DFT (PBEsol) predicts that CoRh intermetallic [P-3m1, No. 164] has an electronic density of states near the Fermi level (within about 0.2 eV) of 1.235 states/eV per atom, an average electron speed at the Fermi level of 3.191 10⁵ m/s, a spin polarization around the Fermi energy of 12.53 % and a highest spin magnetic moment among all atomic sites of 1.656 μ_B.
DFT (PBEsol) gives Ti₄GeC₂Se [P-6m2, No. 187] (at the lattice parameters of Ti₄SnC₂Se) an electronic density of states near the Fermi level (within about 0.2 eV) of 0.429 states/eV per atom.
SCAN predicts that Lu₃TlC (lutetium thallium carbide) [Pm-3m, No. 221] has an electronic density of states near the Fermi level (within about 0.2 eV) of 0.082 states/eV per atom.
HSE12s predicts that Nb3B4 [Immm] (+2% biaxial strain in the (100) plane, other dimensions held) has an electronic density of states near the Fermi level (within about 0.2 eV) of 0.274 states/eV per atom, an energy relative to the unstrained structure of 18.35 meV/atom and an average in-plane stress (tensile positive) of 13.55 GPa.
HSE06 hybrid DFT predicts that Pb₂NbSnO₆ (lead niobium tin oxide) [P4/mmm, No. 123] (remark: doubtful) has an electronic density of states near the Fermi level (within about 0.2 eV) of 0.252 states/eV per atom.
mTASK predicts that VNb₂Ti₃GeSi₂ [Amm2, No. 38] has an electronic density of states near the Fermi level (within about 0.2 eV) of 0.702 states/eV per atom.
r2SCAN meta-GGA gives Ba2Ga7Sn [P-4m2] an electronic density of states near the Fermi level (within about 0.2 eV) of 0.252 states/eV per atom.
DFT-LDA gives CoNi₃Ge₂ (cobalt nickel germanide) [P4mm, No. 99] ((001) biaxial strain, ε = +1.6%) an electronic density of states near the Fermi level (within about 0.2 eV) of 0.713 states/eV per atom.
HSE06 hybrid DFT gives TiS (titanium sulfide) [P6₃/mmc, No. 194] an electronic density of states near the Fermi level (within about 0.2 eV) of 0.350 states/eV per atom, an average electron speed at the Fermi level of 3.254 10⁵ m/s, a modulus of rigidity (Hill average) of 91.38 GPa, a Hill Young's modulus EH of 229.6 GPa, a c11 of 210.3 GPa and a c12 of 130.9 GPa.
vdW-DF-cx gives Y₂Fe₂In intermetallic [Cmmm, No. 65] ((010) biaxial strain, ε = -0.8%) an electronic density of states near the Fermi level (within about 0.2 eV) of 0.939 states/eV per atom.
SOGGA gives RhAu₈ intermetallic [I4/mmm, No. 139] (uniaxial strain ε = +3% along [001]) an electronic density of states near the Fermi level (within about 0.2 eV) of 0.462 states/eV per atom, an energy relative to the unstrained structure of 1.883 meV/atom and an axial stress under uniaxial loading (tensile positive) of 1.777 GPa.
DFT (PBEsol) gives NbIrCu₄ intermetallic [F-43m, No. 216] an electronic density of states near the Fermi level (within about 0.2 eV) of 0.238 states/eV per atom, a modulus of rigidity (Hill average) of 98.73 GPa, a Hill Young's modulus EH of 258.9 GPa, a c11 of 378.1 GPa, a c12 of 153.2 GPa and a c44 of 90.50 GPa.
DFT (PBEsol) gives Cu5GaAl4 [P4/mmm] (remark: doubtful) an electronic density of states near the Fermi level (within about 0.2 eV) of 0.228 states/eV per atom.
vdW-DF3-opt2 predicts that In2AgAu3Sn3 [P3m1] (remark: doubtful) has an electronic density of states near the Fermi level (within about 0.2 eV) of 0.309 states/eV per atom.
WC predicts that BiTe (bismuth telluride) [Fm-3m, No. 225] has an electronic density of states near the Fermi level (within about 0.2 eV) of 0.761 states/eV per atom and an average electron speed at the Fermi level of 12.27 10⁵ m/s.
DFT (PBEsol) predicts that CrMoIr₂ intermetallic [P2/m, No. 10] has an electronic density of states near the Fermi level (within about 0.2 eV) of 0.795 states/eV per atom.
v2-sregTM predicts that Cr₃Rh₄ intermetallic [I4/mmm, No. 139] ((001) biaxial strain, ε = -1.5%) has an electronic density of states near the Fermi level (within about 0.2 eV) of 0.933 states/eV per atom.
HSE06 hybrid DFT gives Rh₂CoAl₄ intermetallic [P4/mmm, No. 123] an electronic density of states near the Fermi level (within about 0.2 eV) of 0.297 states/eV per atom, a modulus of rigidity (Hill average) of 81.81 GPa, a Hill Young's modulus EH of 211.8 GPa, a c11 of 302.5 GPa, a c12 of 91.91 GPa and a c13 of 115.7 GPa.
r2SCAN meta-GGA predicts that Nb₂VCr₂N₅ (niobium vanadium chromium nitride) [R3m, No. 160] has an electronic density of states near the Fermi level (within about 0.2 eV) of 0.500 states/eV per atom, a spin polarization around the Fermi energy of 40.84 % and a highest spin magnetic moment among all atomic sites of 2.760 μ_B.
MS-PBEl predicts that HfPd₂In intermetallic [P4/mmm, No. 123] (uniaxial strain ε = +0.75% along [100]) has an electronic density of states near the Fermi level (within about 0.2 eV) of 0.477 states/eV per atom, an average electron speed at the Fermi level of 4.356 10⁵ m/s, an energy relative to the unstrained structure of 0.247 meV/atom and an axial stress under uniaxial loading (tensile positive) of 0.489 GPa.
r2SCAN meta-GGA predicts that Sc₂FeZn₄Ge₂ (scandium iron zinc germanide) [I4/mmm, No. 139] has an electronic density of states near the Fermi level (within about 0.2 eV) of 0.341 states/eV per atom, a spin polarization around the Fermi energy of -8.42 %, a modulus of rigidity (Hill average) of 51.30 GPa, a Hill Young's modulus EH of 129.9 GPa, a c11 of 151.8 GPa and a c12 of 54.03 GPa.
SG4 gives Zr₂InN (zirconium indium nitride) [R3m, No. 160] (at the lattice parameters of Ti₂InN) an electronic density of states near the Fermi level (within about 0.2 eV) of 0.393 states/eV per atom and an average electron speed at the Fermi level of 4.059 10⁵ m/s.
DFT (PBEsol) gives Y₄SeTe₅ [C2/m, No. 12] ((010) biaxial strain, ε = +2.4%) an electronic density of states near the Fermi level (within about 0.2 eV) of 0.154 states/eV per atom, an energy relative to the unstrained structure of 7.424 meV/atom and an average in-plane stress (tensile positive) of 1.512 GPa.
DFT-LDA predicts that CoNi₂Al intermetallic [P4/mmm, No. 123] (at the lattice parameters of CoNi₂Ga) has an electronic density of states near the Fermi level (within about 0.2 eV) of 1.122 states/eV per atom, an average electron speed at the Fermi level of 2.169 10⁵ m/s, a spin polarization around the Fermi energy of -46.50 %, a highest spin magnetic moment among all atomic sites of 0.997 μ_B, a magnetocrystalline anisotropy energy (positive for an easy axis) of 0.096 meV/atom and a MAE per unit volume (positive for easy-axis anisotropy) of 1.441 MJ/m³.